DFT results

LAK on r²SCAN geometries gives an O atom (of a hydroxyl; neighbours Ga at 1.91 Å (which has 4 O), In at 2.29 Å (6 O), In at 2.33 Å (6 O); H at 0.991 Å; 0.99 Å from the defect) at interstitial H (charge +1; as a hydroxyl; nearest metals Ga at 2.4 Å, Ga at 2.5 Å, In at 2.5 Å, Ga at 2.6 Å and In at 2.8 Å) in amorphous In-Ga oxide (In:Ga = 1:2) (remark: such values missed their lab check; a learned potential made the glass) a quadrupole coupling C_Q of ¹⁷O of -5.31 MHz and a field-gradient asymmetry η of 0.19.

LAK on r²SCAN geometries predicts that an O atom (bonded to 4 Zn; 3.06 Å from the defect) at an O vacancy holding one H (charge -1; as H on metal; the missing O was bonded to 2 In and 2 Zn; nearest metals Zn at 1.8 Å, In at 2.3 Å, In at 2.4 Å, Zn at 2.7 Å and Zn at 3.6 Å) in amorphous In-Zn-O with In:Zn = 1:5 (remark: such values missed their lab check; a learned potential made the glass; it may ionize in a larger cell; metals trap two of the electrons, and in HSE06 such forms are almost never as stable as charge +1) has a quadrupole coupling C_Q of ¹⁷O of -2.22 MHz.

r2SCAN predicts that an O atom (bonded to 2 In and 2 Zn; 3.80 Å from the defect) at interstitial H (charge -1; as H on metal; nearest metals In at 1.8 Å, Zn at 2.4 Å, Zn at 2.5 Å, In at 2.8 Å and Zn at 3.0 Å) in amorphous 2:1:3 indium-gallium-zinc oxide (remark: such values missed their lab check; a learned potential made the glass; usually not the lowest form at this charge) has a quadrupole coupling C_Q of ¹⁷O of 1.45 MHz and a field-gradient asymmetry η of 0.40.

LAK on r²SCAN geometries predicts that an O atom (bonded to 3 In and 1 Ga; 3.11 Å from the defect) at interstitial H (charge +1; as a hydroxyl; nearest metals In at 2.5 Å, In at 2.6 Å, In at 2.8 Å, Ga at 2.8 Å and In at 3.1 Å) in amorphous In-Ga-O with In:Ga = 2:1 (remark: such values missed their lab check; a learned potential made the glass) has a quadrupole coupling C_Q of ¹⁷O of 3.94 MHz.

r2SCAN predicts that an O atom (bonded to 3 In and 1 Zn; 3.09 Å from the defect) at interstitial H (charge -1; as a hydroxyl; nearest metals Zn at 2.5 Å, In at 2.7 Å, In at 2.9 Å, In at 2.9 Å and In at 3.1 Å) in amorphous In-Zn oxide (In:Zn = 5:1) (remark: such values missed their lab check; a learned potential made the glass; it may ionize in a larger cell; metals trap two of the electrons, and in HSE06 such forms are almost never as stable as charge +1; includes a lasting rearrangement of the glass) has a quadrupole coupling C_Q of ¹⁷O of -1.73 MHz and a field-gradient asymmetry η of 0.15.

HSE06 on r²SCAN geometries predicts that an O atom (bonded to 4 Zn; 3.66 Å from the defect) at an O vacancy holding two H (charge +2; as one H on metal and a hydroxyl; the missing O was bonded to 1 Ga and 3 Zn; nearest metals Zn at 1.7 Å, Zn at 2.0 Å, Zn at 2.9 Å, Ga at 3.0 Å and Zn at 3.1 Å) in amorphous Ga-Zn oxide (Ga:Zn = 1:2) (remark: such values missed their lab check; a learned potential made the glass; includes a lasting rearrangement of the glass; the sign means little, as η is near 1) has a quadrupole coupling C_Q of ¹⁷O of 2.29 MHz.

r2SCAN predicts that an O atom (bonded to 3 In and 1 Ga; 3.01 Å from the defect) at an O vacancy (charge 0; the missing O was bonded to 2 In and 2 Ga; nearest metals Ga at 1.7 Å, In at 1.9 Å, Ga at 2.6 Å, In at 2.7 Å and Ga at 3.6 Å) in amorphous 2:3:1 indium-gallium-zinc oxide (remark: such values missed their lab check; a learned potential made the glass) has a quadrupole coupling C_Q of ¹⁷O of -3.24 MHz and a field-gradient asymmetry η of 0.53.

LAK on r²SCAN geometries gives an O atom (bonded to 2 In and 1 Zn; 3.66 Å from the defect) at interstitial H (charge -1; as a hydroxyl; nearest metals Zn at 2.3 Å, In at 2.5 Å, Zn at 2.5 Å, Zn at 2.7 Å and In at 3.0 Å) in amorphous In-Zn-O with In:Zn = 1:1 (remark: such values missed their lab check; a learned potential made the glass; it may ionize in a larger cell; metals trap two of the electrons, and in HSE06 such forms are almost never as stable as charge +1; includes a lasting rearrangement of the glass) a quadrupole coupling C_Q of ¹⁷O of 5.13 MHz.

HSE06 on r²SCAN geometries predicts that an O atom (bonded to 3 In and 1 Ga; 3.03 Å from the defect) at an O vacancy with one H 4.0 Å away (charge -1; as H on metal; the missing O was bonded to 2 In and 1 Ga; the metals nearest to the vacant site are Zn at 1.7 Å, In at 2.0 Å, In at 2.5 Å, Zn at 3.0 Å and Ga at 3.5 Å) in amorphous InGaZnO4 generated with a cooling rate of 270 K/ps (remark: such values missed their lab check; a learned potential made the glass; it may ionize in a larger cell; metals trap two of the electrons, and in HSE06 such forms are almost never as stable as charge +1) has a quadrupole coupling C_Q of ¹⁷O of -2.50 MHz.

HSE06 on r²SCAN geometries predicts that an O atom (bonded to 2 In, 1 Ga and 1 Zn at 1.98 to 2.27 Å) in amorphous In-Ga-Zn oxide (In:Ga:Zn = 2:1:2) (defect-free, quenched sample 7) (remark: such values missed their lab check; a learned potential made the glass) has a quadrupole coupling C_Q of ¹⁷O of -2.30 MHz.

r2SCAN gives an O atom (bonded to 4 In; 2.51 Å from the defect) at interstitial H (charge -1; as H on metal; nearest metals In at 1.9 Å, In at 2.2 Å, In at 2.7 Å, In at 2.8 Å and Ga at 2.9 Å) in amorphous 3:2:1 indium-gallium-zinc oxide (remark: such values missed their lab check; a learned potential made the glass; usually not the lowest form at this charge) a quadrupole coupling C_Q of ¹⁷O of 2.61 MHz and a field-gradient asymmetry η of 0.66.

HSE06 on r²SCAN geometries gives an O atom (bonded to 2 Ga and 1 Zn; 2.45 Å from the defect) at interstitial H (charge -1; as a hydroxyl; nearest metals Ga at 2.3 Å, Ga at 2.3 Å, Zn at 2.8 Å, Zn at 3.0 Å and In at 3.0 Å) in amorphous 1:2:1 indium-gallium-zinc oxide (remark: such values missed their lab check; a learned potential made the glass; metals trap two of the electrons, and in HSE06 such forms are almost never as stable as charge +1; includes a lasting rearrangement of the glass) a quadrupole coupling C_Q of ¹⁷O of 4.62 MHz.